| Formula | Space group | System | Functional | Remark | Result |
|---|---|---|---|---|---|
| HfN5Nb4 | I4/m | - | DFT (r2SCAN) | - | electronic density of states near the Fermi level (within about 0.2 eV) 0.309 states/eV per atom |
| AgMnSnTe3 (100) surface | P2_1/m | thickness t = 15.1 Å | HISS | - | electronic density of states near the Fermi level (within about 0.2 eV) 0.227 states/eV per atom; spin polarization near EF 83.55 %; highest spin magnetic moment among all atomic sites 4.444 μB |
| Sc2Pd2Ga | Immm | (100) surface, 8.5 Å film | DFT-PBEsol | - | electronic density of states near the Fermi level (within about 0.2 eV) 0.767 states/eV per atom |
| Hf2CrSi2 | P4/mbm | (100) surface, 16.0 Å film | SOGGA | - | electronic density of states near the Fermi level (within about 0.2 eV) 0.548 states/eV per atom; spin polarization near EF -14.38 %; highest spin magnetic moment among all atomic sites 2.155 μB |
| AuAg | Pmma | (100) surface, 11.9 Å film | DFT (r2SCAN) | - | electronic density of states near the Fermi level (within about 0.2 eV) 0.281 states/eV per atom |
| Pd6CuGa5 | P2/m | (001) surface, 6.1 Å film | DFT (r2SCAN) | - | electronic density of states near the Fermi level (within about 0.2 eV) 0.451 states/eV per atom |
| Ir5W4Zn | P4/mmm | - | hybrid DFT (HSE06) | - | electronic density of states near the Fermi level (within about 0.2 eV) 0.333 states/eV per atom |
| N4V3W3 | P4mm | - | MS-B86bl | - | electronic density of states near the Fermi level (within about 0.2 eV) 0.440 states/eV per atom |
| AuLaPtSi2 (100) surface | P4/nmm | thickness t = 6.5 Å | hybrid DFT (HSE06) | - | electronic density of states near the Fermi level (within about 0.2 eV) 0.389 states/eV per atom |
| AgAl3 (100) surface | P4/nmm | thickness t = 10.1 Å | DFT (LDA) | - | electronic density of states near the Fermi level (within about 0.2 eV) 0.418 states/eV per atom |
| ScCu4P2 | - | (11-20) film, about 8 Å thick (on the ordered crystal's own axes), with Au for the outermost Cu | hybrid DFT (HSE06) | - | electronic density of states near the Fermi level (within about 0.2 eV) 0.131 states/eV per atom |
| PdRh2 (0001) surface | P-3m1 | thickness t = 6.6 Å | TASK | - | electronic density of states near the Fermi level (within about 0.2 eV) 2.171 states/eV per atom |
| TeY5 (110) surface | P4/mmm | thickness t = 13.4 Å | rev-vdW-DF2 | - | electronic density of states near the Fermi level (within about 0.2 eV) 1.519 states/eV per atom |
| GaHfRu | P-62m | - | DFT-PBEsol | - | electronic density of states near the Fermi level (within about 0.2 eV) 0.297 states/eV per atom |
| Ag4SbSe4 (110) surface | C2/m | thickness t = 11.0 Å | DFT (r2SCAN) | - | electronic density of states near the Fermi level (within about 0.2 eV) 0.296 states/eV per atom |
| FeSi | Pm-3m | - | rMS-RPBEl | - | electronic density of states near the Fermi level (within about 0.2 eV) 0.254 states/eV per atom; mean carrier speed at the Fermi energy 1.980 10⁵ m/s |
| Au2CaMg | - | (10-10) film, ~9 Å thick, indexed on the ordered crystal's axes, outermost Au replaced by Pd | vdW-DF-C09 | doubtful | electronic density of states near the Fermi level (within about 0.2 eV) 0.363 states/eV per atom |
| CaLa4N4 (001) surface | I4/m | thickness t = 7.9 Å | DFT-PBEsol | - | electronic density of states near the Fermi level (within about 0.2 eV) 0.754 states/eV per atom |
| AsFr3 | P6_3/mmc | - | hybrid DFT (HSE06) | - | electronic density of states near the Fermi level (within about 0.2 eV) 0.486 states/eV per atom |
| Mg2Rh3Si (010) surface | Cmmm | thickness t = 12.7 Å | HLE17 | - | electronic density of states near the Fermi level (within about 0.2 eV) 0.296 states/eV per atom |
| CaPtZn3 | - | (110) film, ~10 Å thick ({112} of the parent tetragonal lattice), outermost Ca replaced by La | DFT-PBEsol | - | electronic density of states near the Fermi level (within about 0.2 eV) 0.487 states/eV per atom |
| CoNb (10-10) surface | P6_3/mmc | thickness t = 12.9 Å | DFT (r2SCAN) | - | electronic density of states near the Fermi level (within about 0.2 eV) 1.238 states/eV per atom |
| In3Se4 | R-3m | sheet, 2 layers | rVV10 | - | electronic density of states near the Fermi level (within about 0.2 eV) 0.194 states/eV per atom |
| BiGa4In (11-20) surface | P6/mmm | thickness t = 9.5 Å | hybrid DFT (HSE06) | doubtful | electronic density of states near the Fermi level (within about 0.2 eV) 0.304 states/eV per atom |
| CrTiV4 | C2/m | - | DFT-PBEsol | - | electronic density of states near the Fermi level (within about 0.2 eV) 1.616 states/eV per atom; modulus of rigidity (Hill average) 27.79 GPa; VRH Young's modulus 79.38 GPa; Poisson's ratio from the Hill-averaged bulk and shear moduli 0.428; longitudinal sound velocity vl (polycrystalline) 5.896 km/s; aggregate shear-wave velocity VS 2.086 km/s |
| AuLaN | P4/nmm | - | DFT (r2SCAN) | - | electronic density of states near the Fermi level (within about 0.2 eV) 0.272 states/eV per atom |
| CoGa3La3Sn2 (10-10) surface | P-62m | thickness t = 6.4 Å | DFT-PBEsol | - | electronic density of states near the Fermi level (within about 0.2 eV) 0.663 states/eV per atom |
| InRh2Zr2 (100) surface | P4/mbm | thickness t = 7.5 Å | hybrid DFT (HSE06) | - | electronic density of states near the Fermi level (within about 0.2 eV) 0.452 states/eV per atom |
| Co5Pd | P-3m1 | (10-10) surface, 6.6 Å film | DFT-PBEsol | - | electronic density of states near the Fermi level (within about 0.2 eV) 1.157 states/eV per atom; spin polarization near EF -73.77 %; highest spin magnetic moment among all atomic sites 1.961 μB |
| B3NTi3 (001) surface | Cmcm | thickness t = 6.0 Å | HISS | - | electronic density of states near the Fermi level (within about 0.2 eV) 0.285 states/eV per atom |
| Ti2Nb3N5 | I4/mmm | - | DFT (LDA) | - | electronic density of states near the Fermi level (within about 0.2 eV) 0.434 states/eV per atom |
| CaPd2Sn (100) surface | Pna2_1 | thickness t = 11.2 Å | BEEF-vdW | - | electronic density of states near the Fermi level (within about 0.2 eV) 0.569 states/eV per atom |